First-principles data

amorphous In-Zn oxide (In:Zn = 1:3), Zn atom (bonded to 5 O; 3.18 Å from the defect) at an O vacancy holding one H (charge -1; as H on metal; the missing O was bonded to 1 In and 3 Zn; nearest metals Zn at 1.9 Å, Zn at 2.0 Å, Zn at 2.1 Å, In at 2.2 Å and Zn at 3.1 Å); LAK on r2SCAN geometries (remark: such values missed their lab check; a learned potential made the glass; it may ionize in a larger cell; metals trap two of the electrons, and in HSE06 such forms are almost never as stable as charge +1); C_Q(⁶⁷Zn): 21.0 MHz
amorphous ternary oxide containing indium and zinc in a mole ratio of 2 to 1, Zn atom (neighbours O at 1.96, 2.00, 2.06 and 2.14 Å; H at 1.67 Å; nearest metal In at 3.00 Å; 1.67 Å from the defect) at interstitial H (charge -1; as H on metal; nearest metals Zn at 1.7 Å, In at 1.9 Å, In at 2.7 Å, In at 3.1 Å and In at 3.2 Å); r2SCAN meta-GGA (remark: such values missed their lab check; a learned potential made the glass; usually not the lowest form at this charge; the sign means little, as η is near 1); C_Q(⁶⁷Zn): -9.1 MHz; quadrupolar asymmetry: 1
amorphous ternary oxide containing indium and zinc in a mole ratio of 1 to 2, Zn atom (bonded to 4 O; 3.60 Å from the defect) at an O vacancy with two H 4.1 and 4.2 Å away (charge 0; as two H on metals; the missing O was bonded to 4 In; the metals nearest to the vacant site are In at 2.3 Å, In at 2.6 Å, In at 2.6 Å, In at 2.8 Å and Zn at 3.0 Å); LAK on r2SCAN geometries (remark: such values missed their lab check; a learned potential made the glass); C_Q(⁶⁷Zn): 34.0 MHz
amorphous ternary oxide containing indium and zinc in a mole ratio of 5 to 1, Zn atom (neighbours O at 1.85, 1.91 and 1.94 Å; nearest metal Zn at 3.28 Å; 2.68 Å from the defect) at an O vacancy (charge +2; the missing O was bonded to 3 In and 1 Zn; nearest metals In at 2.2 Å, In at 2.3 Å, Zn at 2.7 Å, In at 2.7 Å and In at 3.4 Å); HSE06 on r2SCAN geometries (remark: such values missed their lab check; a learned potential made the glass); C_Q(⁶⁷Zn): 55.4 MHz; quadrupolar asymmetry: 0.19
amorphous In-Ga-Zn oxide (In:Ga:Zn = 2:1:3), Zn atom (bonded to 3 O and 1 H; to 4 O without the defect; 1.80 Å from the defect) at an O vacancy holding one H (charge -1; as H on metal; the missing O was bonded to 2 In and 1 Ga; nearest metals In at 1.9 Å, Ga at 1.9 Å, In at 2.4 Å, Zn at 2.6 Å and Zn at 3.3 Å); r2SCAN meta-GGA (remark: such values missed their lab check; a learned potential made the glass; it may ionize in a larger cell; metals trap two of the electrons, and in HSE06 such forms are almost never as stable as charge +1); C_Q(⁶⁷Zn): 25.6 MHz; quadrupolar asymmetry: 0.63
amorphous Ga-Zn oxide (Ga:Zn = 2:1), Zn atom (bonded to 4 O; 2.70 Å from the defect) at an O vacancy holding two H (charge +2; as one H on metal and a hydroxyl; the missing O was bonded to 2 Ga and 1 Zn; nearest metals Ga at 1.7 Å, Zn at 2.0 Å, Ga at 2.5 Å, Zn at 2.9 Å and Ga at 3.1 Å); r2SCAN meta-GGA (remark: such values missed their lab check; a learned potential made the glass; includes a lasting rearrangement of the glass); C_Q(⁶⁷Zn): 21.4 MHz; quadrupolar asymmetry: 0.73
amorphous ternary oxide containing gallium and zinc in a mole ratio of 1 to 1, Zn atom (bonded to 4 O; 2.40 Å from the defect) at interstitial H (charge -1; as a hydroxyl; nearest metals Zn at 2.4 Å, Ga at 2.5 Å, Ga at 2.6 Å, Zn at 2.6 Å and Ga at 2.9 Å); r2SCAN meta-GGA (remark: such values missed their lab check; a learned potential made the glass; metals trap two of the electrons; the sign means little, as η is near 1); C_Q(⁶⁷Zn): 16.0 MHz; quadrupolar asymmetry: 0.94
amorphous multicomponent oxide with In, Ga and Zn cations in a mole ratio of 5:1:6, Zn atom (neighbours O at 1.92, 1.94, 1.96 and 2.10 Å; nearest metal Zn at 3.05 Å; 1.87 Å from the defect) at an O vacancy (charge +2; the missing O was bonded to 1 In, 1 Ga and 2 Zn; nearest metals Zn at 1.9 Å, Zn at 2.2 Å, Ga at 2.4 Å, In at 2.6 Å and Zn at 3.1 Å); r2SCAN meta-GGA (remark: such values missed their lab check; a learned potential made the glass; the sign means little, as η is near 1); C_Q(⁶⁷Zn): 16.9 MHz; quadrupolar asymmetry: 0.99